First-principles data

Al4AsSb3 (11-20) (space group R3m, #160), t_film = 10.7 Å by PBEsol → surface formation energy 0.6 J/m^2